gaseous PdO(OH)⁻ (triplet, anion of: hydroxooxopalladium) was studied in ωB97X-D3(BJ), where its harm. freq. (mode 1/6, ascending) equals 140 cm⁻¹, its harm. freq. (mode 2/6, ascending) equals 152 cm⁻¹, its harm. freq. (mode 3/6, ascending) equals 508 cm⁻¹, its harm. freq. (mode 4/6, ascending) equals 613 cm⁻¹, its harm. freq. (mode 5/6, ascending) equals 754 cm⁻¹ and its harm. freq. (mode 6/6, ascending) equals 3883 cm⁻¹. The reaction SiH2I2 → SiH2I* + I* on amorphous Si₃N₄, surface groups: 4.3 NH₂/nm² + 4.3 NH/nm² (1.16 nm² cell) was studied in r²SCAN+rVV10 (remark: this method missed its lab check on barriers; its edge-sharing tetrahedra may be unusually reactive; one patch of a glass that a learned potential made; the slab has a lower form), where its transition-state energy relative to the separated reactants equals -0.12 eV. barium zinc germanide (BaZnGe) (space group P6₃/mmc) (r2SCAN structure) was studied in PBEsol, where its ballistic conductance per unit area across the (0001) plane equals 0.0818 ×10¹⁵ S/m², its ballistic conductance per unit area across the (101̄0) plane equals 0.162 ×10¹⁵ S/m², its ballistic conductance per unit area across the (112̄0) plane equals 0.162 ×10¹⁵ S/m² and its ballistic conductance per unit area across the (101̄1) plane equals 0.156 ×10¹⁵ S/m². Within ωB97X-D3(BJ), gaseous SnMe3(OCH2CF3) (name: trimethyl(2,2,2-trifluoroethoxo)tin) is found to have a Sn(center)–C(ligand) distance of 2.120 Å, a distance between Sn and O of 2.000 Å, a minimum C-Sn-C angle of 113 degrees, a largest C–Sn–C bond angle of 115 degrees, a smallest angle between Sn–C and Sn–O bonds at the same Sn atom of 101 degrees and a largest C–Sn–O bond angle of 107 degrees. a single Cl-for-O substitution in amorphous-phase InGaZnO₄ (at an O site originally bonded to Ga at 1.83 Å, In at 2.11 Å, In at 2.18 Å, In at 2.27 Å) was studied in DD-PBE0 (remark: a learned potential made the glass; not checked against measurements; one site in one model; the ion has left its site, so it's more like an interstitial near a neutral vacancy; includes a lasting rearrangement of the glass; a lower form of another sort isn't counted), where its trap depth Ec − Et (+1/−1) equals 0.65 eV. RP Ba₂HfO₄ ((001) film at 0% biaxial strain, space group I4/mmm, the ideal Ruddlesden-Popper cell's axes a ≤ b) was studied in PBEsol (remark: not checked against measurements), where its a equals 4.149 Å, its lattice parameter b equals 4.149 Å, its lattice parameter c equals 13.337 Å, its volume per formula unit equals 114.79 Å3 and its average bond angle at the anions bridging octahedra equals 180.0 degrees. NMe3 adsorbed on dried amorphous SiO2, with strained, exposed Si and 1.4 free OH per nm² (coverage 0.69 per nm², intact) was studied in r²SCAN+rVV10 (remark: this method missed its lab check; one small patch, and a learned potential made the glass; the surface is metastable, as it has a lower form), where its binding energy to the surface (negative if bound) equals -1.83 eV. Within rev-vdW-DF2, conversion of the ring species cyclo[C(CCH)CHCH(O)CHCHCH]* to cyclo[C(CC)CHCH(O)CHCHCH]* with release of H* onto Mo(111) (remark: not checked against measurements) is found to have a reaction energy with each species adsorbed separately of -0.55 eV. Within RPBE on rescaled r²SCAN geometries, O trapped at a vacancy in Zr (space group P63/mmc) (O next to 5 Zr, including the vacancy's formation, O taken from H2O with release of H2) (remark: not checked against measurements; a site further from the vacancy may bind it more) is found to have an energy of solution ΔE_sol (ZPE not included) of -0.72 eV and a solution energy including r2SCAN zero-point energy of -0.94 eV. Within scalar-relativistic LDA, a neutral O atom interacting with a neutral F atom in vacuum (lowest electronic state found, head-on collision, by centre-of-mass energy) (remark: not checked against measurements; the basis may hold a barely bound electron too tightly) is found to have a distance of closest approach r0 at E = 30 eV of 0.754 Å. The reaction PH2C(CH3)3(g) → PHC(CH3)3* + H* (dissociative adsorption) at neighbouring atoms of two dimers in one row (bare Si and bare Si) on otherwise H-covered Si(001)-2×1 (2.36 nm² cell) was studied in r²SCAN+rVV10, where its ZPE contribution to the surface reaction barrier Ea, referenced to the adsorbed reactant equals -0.10 eV, its zero-point energy correction to the transition-state energy relative to the separated reactants equals -0.07 eV, its ZPE shift of the initial-state adsorption energy (before reaction) equals 0.03 eV and its ΔZPE of reaction (separated reactants → product) equals 0.00 eV. Cl at the Σ19 (331)[1-10] symmetric tilt grain boundary in fcc Cu (substituting on the most open Cu site, one solute atom per 1.11 nm²) was studied in r2SCAN (remark: this method missed its lab check), where its segregation energy relative to a substitutional site in bulk Cu (negative = favorable segregation) equals -0.86 eV. wurtzite-type AlN with erbium substituted on 16.7% of the cation sites (stress-free, one quasi-random Al40Er8N48 cell, uniform polarization reversal through the layered hexagonal structure) was studied in PBEsol (remark: the same calculation in r2SCAN+rVV10 missed its lab check; real films switch at far lower fields), where its intrinsic coercive field from the maximum slope of the switching path, forward equals 22.6 MV/cm and its intrinsic coercive field for backward switching, from the steepest slope of the energy path equals 22.2 MV/cm. The etch step *CoBr + *Br → CoBr2(g) (the Co is an adatom, and takes Br from the terrace) on Co(0001) with 4.8 Br per nm² on its terrace (0.84 nm² cell) was studied in r²SCAN+rVV10, where its zero-point-energy contribution to the activation barrier equals 0.00 eV. A C atom (in CH3; bonded to 3 H, and to 2 Ir of the surface) of reacted BMe3 (split into C2H6B (on Ir) and CH3 (on Ir)) on clean Ir(111) (coverage 0.98 per nm²) was studied in PBEsol ΔSCF on r²SCAN+rVV10 geometries (remark: not checked against measurements; other products may be lower), where its core-level C 1s binding-energy shift (relative to C bonded to 3 H and B in gaseous BMe3, after adding the adsorbate-free surface's work function) equals -0.21 eV. gaseous GeMe2(NMe2)⁺ (singlet, cation of: (dimethylamido)dimethylgermanium) was studied in ωB97X-D3(BJ), where its net atomic charge of germanium in the Hirshfeld scheme equals 0.66 e, its stockholder (Hirshfeld) charge on each methyl ligand equals 0.09 e and its partial charge of the N(CH₃)₂ ligand by Hirshfeld partitioning equals 0.17 e. An O atom (bonded to 1 In and 3 Zn; 2.53 Å from the defect) at interstitial H (charge -1; as H on metal; nearest metals Zn at 1.6 Å, In at 1.9 Å, Zn at 2.4 Å, Zn at 2.7 Å and In at 2.8 Å) in amorphous In-Zn-O with In:Zn = 1:1 was studied in HSE06 on r²SCAN geometries (remark: such values missed their lab check; a learned potential made the glass; usually not the lowest form at this charge), where its nuclear quadrupole coupling constant C_Q of ¹⁷O equals -1.97 MHz. gaseous Mo(NH3) (name: amminemolybdenum) was studied in B2GP-PLYP-D3(BJ)//ωB97X-D3(BJ) (remark: not checked against measurements; a ground state's spin is unsure; spin-contaminated; the ion is at best metastable), where its adiabatic electron affinity equals 0.29 eV. a neutral Zn atom interacting with a neutral Br atom in vacuum (lowest electronic state found) was studied in scalar-relativistic r²SCAN, where its ε_HOMO(R = 0.25 Å) equals -1.72 eV, its ε_HOMO(R = 0.3 Å) equals -2.32 eV, its ε_HOMO(R = 0.35 Å) equals -3.09 eV, its ε_HOMO(R = 0.4 Å) equals -4.35 eV, its ε_HOMO(R = 0.45 Å) equals -4.65 eV and its ε_HOMO(R = 0.5 Å) equals -3.25 eV. O adatom layer on CoSi₂(110) terminated by both Co and Si atoms (1.21 nm² cell) was studied in rev-vdW-DF2 (remark: the surface itself rearranges; at best metastable in rev-vdW-DF2; the program warned about an electronic state; may be far too high, as forms that rebuild the surface were set aside), where its Φ at 19.8 adsorbates per nm² equals 5.98 eV and its q_Bader per adsorbate (average, 19.8 nm⁻²) equals -1.52 e. Within r²SCAN+rVV10, a shorted capacitor of monoclinic (P21/c) Hf0.5Zr0.5O2 (001) between Si-ended CoSi2(001) electrodes (8 cation planes thick, ordered alloy, clamped to the polar phase's lattice, twofold axis a along the polar phase's long axis, fluorite-type CoSi2 strained to fit the film, abrupt single-domain model, at the narrower of its two interfaces) (remark: not checked against measurements; the electrode is strained by up to 5.1%) is found to have an O(film)–Si(electrode) contacts per unit interface area of 7.6 per nm², a minimum d(O–Si) across the interface (film O, electrode Si) of 1.71 Å, a mean contact distance d(O_film–Si_electrode) of 1.73 Å, a Hf(film)–Si(electrode) contacts per unit interface area of 15.1 per nm², a minimum d(Hf–Si) across the interface (film Hf, electrode Si) of 2.98 Å and a mean contact distance d(Hf_film–Si_electrode) of 3.09 Å. Re2C (space group P63/mmc) (averaged over orientations, single crystal with fully diffuse surfaces) was studied in r²SCAN + a Boltzmann size-effect model (remark: not checked against measurements; its bulk resistivity comes from a calculation that missed its lab check), where its electrical resistivity at T = 295 K for a square cross-section interconnect line with 5 nm width equals 35.2 μΩ-cm, its electrical resistivity at T = 295 K for a square cross-section interconnect line with 10 nm width equals 21.9 μΩ-cm, its electrical resistivity at T = 295 K for a square cross-section interconnect line with 20 nm width equals 15.1 μΩ-cm and its electrical resistivity at T = 295 K for a square cross-section interconnect line with 50 nm width equals 11.2 μΩ-cm. The reaction Hhfac → C5HF6O2* + H* (by C-H scission; Hhfac = hexafluoroacetylacetone (enol)) on clean W(110) (1.13 nm² cell) was studied in RPBE//r²SCAN+rVV10 (remark: not checked against measurements), where its energy of the adsorbed products relative to the separated reactants equals -1.51 eV. Within HSE06-D3(BJ)//r²SCAN+rVV10, the reaction H(g) + H* → H2(g) (abstraction by a radical) at a surface Ga atom on GaN (0001) face covered with adsorbed hydrogen (H on three top atoms in four, 1.05 nm² cell) (remark: r2SCAN+rVV10 missed its lab check on barriers; no saddle was found) is found to have an overall energy barrier including desorption (largest rise from any state to a later one) of 0.25 eV. Fluorine on the oxygen site in rutile tin dioxide was studied in HSE06 + a hydrogenic model with r²SCAN's band mass (remark: the host's gap may be too narrow; this method missed its lab check), where its trap level Et − Ev (+1/0) equals 2.84 eV and its trap depth Ec − Et (+1/0) equals 0.03 eV. Within ωB97M-V//ωB97X-D3(BJ), the TaS⁻ + S dissociation channel of electron attachment to an isolated TaS₂ molecule (remark: not checked against measurements; spin-contaminated) is found to have a thermochemical onset at 0 K of 3.90 eV. the gas-phase reaction Mg(SiH3)2 → Mg(SiH3) + SiH3 was studied in ωB97M(2)//PBE0-D3(BJ) (remark: not checked against measurements), where its BDE_298 equals 241.5 kJ mol⁻¹. Within r²SCAN-D4//ωB97X-D3(BJ), the gas-phase dissociative electron attachment e⁻ + Nb(O)Me → NbMe + O⁻ (remark: not checked against measurements) is found to have a thermochemical onset at 0 K of 6.13 eV. the decomposition of adsorbed Al(N(CH₃)₂)2(Me-amd) to adsorbed Al(N(CH₃)₂)2 and adsorbed Me-amd on the Al/Ir-terminated (110) surface of IrAl (Me-amd: N,N'-dimethylacetamidinate) was studied in harmonic transition-state theory on RPBE//rev-vdW-DF2, where its 200 °C forward rate constant, log10(k/s⁻¹) equals 6.8, its 300 °C forward rate constant, log10(k/s⁻¹) equals 8.0, its 400 °C forward rate constant, log10(k/s⁻¹) equals 8.8, its log10 of the reverse rate coefficient in s⁻¹ per surface site at 300 °C, for unit coverages of the reacting species equals 2.5 and its log10 of the reactive uptake coefficient per gas-surface collision at T = 300 °C equals -12.7. Within ωB97X-D3(BJ), gaseous BrCl⁻ (doublet, anion of: bromine monochloride) is found to have a net atomic charge of bromine in the Hirshfeld scheme of -0.48 e, a net atomic charge of chlorine in the Hirshfeld scheme of -0.52 e, a Hirshfeld Nα − Nβ for the Br atom of 0.55 and a Hirshfeld Nα − Nβ for the Cl atom of 0.45. Within HISS, germanium on the nitrogen site in AlN (aluminum nitride) (net spin 1 μB at charge +4 and 2 μB at charge +3) (remark: one charge is never the lowest (negative U); an unsure charge correction) is found to have an offset ΔQ of the potential energy curve minima for charge states +4 and +3 of 5.47 amu^½ Å and a ΔR_max between charge states +4 and +3 of 0.57 Å. Ru (ruthenium) (space group Fm3̄m) (in tension along [111], other stresses relaxed) was studied in RPBE, where its true stress at 1% tensile strain equals 5.28 GPa and its true stress at 2.5% tensile strain equals 12.6 GPa.